Q: What does r2SCAN+rVV10 with HSE06 band edges give for a Cl-on-O substitution in C6H4N4O3Zn (space group P21/c) (4e site (0.29, 0.55, 0.7), in equilibrium with the decomposition products of the host)?
A: The formation energy with the Fermi level at midgap is 0.59 eV.

Task: estimate the r2SCAN with HSE06 band edges result for a Ge-on-Zn substitution in ZnO (at the chemical potential limit most favorable to the defect) (remark: further charges may be stable).
Answer: formation energy with the Fermi level at midgap -1.53 eV

Task: estimate the r2SCAN with HSE06 band edges result for a Cl-on-O substitution in brownmillerite In2Sr2O5 (growth environment most conducive to this defect, lattice site 8c (0.14, 0.08, 0.44)) (remark: further charges may be stable).
Answer: formation energy with the Fermi level at midgap 0.54 eV

Q: What does r2SCAN with HSE06 band edges give for a B self-interstitial in B2CS (space group I-42d) (at the chemical potential limit most favorable to the defect) (remark: further charges may be stable)?
A: The formation energy with the Fermi level at midgap is 5.24 eV.

Q: What does r2SCAN with HSE06 band edges give for a Cl-on-O substitution in zircon-type VScO4 (at the chemical potential limit most favorable to the defect) (remark: further charges may be stable)?
A: The formation energy with the Fermi level at midgap is 1.25 eV.

Q: What does r2SCAN+rVV10 with HSE06 band edges give for a Mn-on-Sr substitution in Sr3Ba3Sb2N2 (space group P63/mmc) (at the chemical potential limit most favorable to the defect) (remark: further charges may be stable)?
A: The formation energy with the Fermi level at midgap is 0.90 eV.

Task: estimate the r2SCAN with HSE06 band edges result for an In-on-Zn substitution in AlZnAgF6 (space group P-31c) (at the chemical potential limit most favorable to the defect) (remark: further charges may be stable).
Answer: formation energy with the Fermi level at midgap 1.61 eV

Task: estimate the r2SCAN with HSE06 band edges result for a Nd-on-Ba substitution in pseudowollastonite-type BaGeO3 (8f site at (0.09, 0.24, 0.5), most favorable growth conditions for the defect).
Answer: formation energy with the Fermi level at midgap -0.22 eV